Computed values

compound & symmetry & functional & CIE 1976 lightness & color coordinate a* & CIELAB b* & chroma C* \\
\hline
MgPdAg & P6$_{3}$/mmc & DFT-r2SCAN & 83 & 14 & 13 & 19 \\
Ba$_{4}$PtZn$_{3}$ & Pmm2 & DFT-r2SCAN & 78 & -2 & 19 & 19 \\
Ag$_{4}$AuZn & Amm2 & DFT-r2SCAN & 95 & -2 & 9 & 9 \\
NiRh$_{5}$Zn$_{6}$ & Immm & DFT-r2SCAN & 78 & -2 & 1 & 2 \\
ScCu$_{2}$Au$_{8}$ & C2/m & DFT-r2SCAN & 81 & 3 & 3 & 4 \\
Hf$_{2}$AlN & R$\bar{3}$m & DFT-r2SCAN & 78 & 0.00 & 0.00 & 0.00 \\
MnNi$_{5}$ & P$\bar{6}$2m & DFT-r2SCAN & 83 & 3 & 6 & 7 \\
Mg$_{3}$Pd$_{4}$Sn$_{2}$ & P$\bar{3}$m1 & DFT-r2SCAN & 67 & 10 & -3 & 11 \\
Y2CuIn & Fm-3m & DFT-r2SCAN & 74 & 1 & 0.00 & 1 \\
ScZr2Ru4Al & R-3m & DFT-r2SCAN & 74 & -3 & 0.00 & 3 \\
Rh$_{3}$CuAl$_{4}$ & Pmmm & DFT-r2SCAN & 78 & 2 & 12 & 12 \\
Mg6ZnCrO8 & P4/mmm & r²SCAN+U & 27 & 0.00 & -7 & 7 \\
Sr$_{2}$Ag$_{12}$In$_{5}$ & R$\bar{3}$m & DFT-r2SCAN & 90 & 0.00 & 10 & 10 \\
Hg$_{2}$GeSe & Pmn2$_{1}$ & r²SCAN+rVV10 & 78 & -3 & 2 & 4 \\
Mg$_{6}$In$_{2}$Ga & P$\bar{6}$2m & DFT-r2SCAN & 91 & -1 & -1 & 2 \\
VRhGa$_{2}$ & P4/mmm & DFT-r2SCAN & 78 & 0.00 & 1 & 1 \\